Simulation summary

Task: estimate the r2SCAN+rVV10 with HSE06 band edges result for PbBrF(001) with an InSe(0001) (P-6m2) overlayer (remark: this method missed its lab check).
Answer: conduction offset (film less substrate) -0.17 eV

Task: estimate the r2SCAN with HSE06 band edges result for Nb on Mg's site in Mg3Nb2O8 in Cmce (site 4a at 0 0 0, in the growth that favours it most).
Answer: formation energy with Fermi level at valence band top (charge +3) -8.07 eV, formation energy with Fermi level at valence band top (charge +2) -5.60 eV, formation energy with Fermi level at valence band top (charge +1) -2.15 eV, formation energy with Fermi level at valence band top (charge 0) 2.31 eV, formation energy with Fermi level at valence band top (charge -1) 7.47 eV and formation energy with Fermi level at valence band top (charge -2) 12.76 eV

Q: What does r2SCAN with HSE06 band edges give for Cl_O in Sr2In2O5 in C2/m (under growth conditions most conducive to the defect, on the 2a site at (0, 0, 0)) (remark: further charges may be stable)?
A: The formation energy with Fermi level at valence band top (charge +1) is -0.44 eV.

Q: What does r2SCAN give for Rb2PrNpO6 in Fm-3m (remark: 4f levels left out)?
A: The formation energy with spin-orbit coupling is -2.826 eV/atom.

Q: What does r2SCAN give for 4H-SiC with an a-Al0.7Si0.3N1.1 overlayer (remark: a learned potential made the glass)?
A: The insulator density is 2.950 g/cm³ and the insulator's optical permittivity is 4.165.

Q: What does r2SCAN give for IrPd3 in I4/mmm?
A: The field gradient Vzz (Ir) is 5.88 ×10²¹ V/m², the field gradient's asymmetry (Ir) is 0.00, the quadrupole coupling size (Ir) is 116 MHz and the highest NQR line (Ir) is 58.0 MHz.

Q: What does r2SCAN give for TeO2 in Ima2?
A: The rms displacement at 298 K (Te, a) is 0.105 Å, the rms displacement at 298 K (Te, b) is 0.093 Å, the rms displacement at 298 K (Te, c) is 0.111 Å, the rms displacement at 298 K (O, a) is 0.145 Å, the rms displacement at 298 K (O, b) is 0.154 Å and the rms displacement at 298 K (O, c) is 0.147 Å.

Q: What does r2SCAN give for Rh5IrPd2 in I4/mmm?
A: The field gradient Vzz (Ir) is -3.98 ×10²¹ V/m², the field gradient's asymmetry (Ir) is 0.00, the quadrupole coupling size (Ir) is 78.6 MHz and the highest NQR line (Ir) is 39.3 MHz.